First-principles data

* near-interface Ge dangling bond backed by three O, GeO₂ on Ge(001), 3.7 Å into the amorphous GeO2 from interface 2, total charge 0, reaction: Ge-H + NH3 → Ge-NH2 + H2: r2SCAN (remark: one path at one site in one model; the bonds that change differ from those named; more than one step, with one saddle converged; not checked against measurements) energy of the transition state with respect to a lone neutral passivated site and a free NH₃ molecule 1.34 eV